r²SCAN predicts that Ba3Mn3O7 [C2/c, monoclinic] has a maximum local moment m_max of 3.02 μ_B, a saturation magnetic polarisation Js of 0.00 T and an energy by which FM order is favored over the best competing order of -96.7 meV per magnetic atom.
r²SCAN gives Zr2GeO2 [I4/mmm, tetragonal] (remark: the magnetic order is undecided) a maximum local moment m_max of 0.07 μ_B, a saturation magnetic polarisation Js of 0.06 T and an absolute value of the spin polarization at EF of 22 %.
HSE predicts that Y2CuFeO5 [Pmn2_1, orthorhombic] has a maximum local moment m_max of 3.90 μ_B, a saturation magnetic polarisation Js of 0.00 T and an energy by which FM order is favored over the best competing order of -127 meV per magnetic atom.
HSE gives Li24MnO13(O2) [P-1, triclinic] a maximum local moment m_max of 2.63 μ_B, a saturation magnetic polarisation Js of 0.00 T and an energy by which FM order is favored over the best competing order of -8 meV per magnetic atom.
r2SCAN+U predicts that Ti2NbO5 [P1, triclinic] (remark: the magnetic order is undecided) has a maximum local moment m_max of 0.70 μ_B, a saturation magnetic polarisation Js of 0.13 T, an absolute value of the spin polarization at EF of 75 % and an energy by which FM order is favored over the best competing order of 0.0 meV per magnetic atom.
r2SCAN+rVV10 predicts that Ti3Cu3Sb4 [R3m] (remark: the magnetic order is undecided) has a maximum local moment m_max of 0.77 μ_B, a saturation magnetic polarisation Js of 0.07 T, an absolute value of the spin polarization at EF of 33 % and an energy by which FM order is favored over the best competing order of 1 meV per magnetic atom.
r2SCAN+U+rVV10 predicts that Co2ClF3 [R-3m, rhombohedral] has a maximum local moment m_max of 2.51 μ_B, a saturation magnetic polarisation Js of 0.00 T and an energy by which FM order is favored over the best competing order of -52 meV per magnetic atom.
r2SCAN+rVV10 predicts that YAgTa2Te6 [P-1, triclinic] has a maximum local moment m_max of 0.25 μ_B.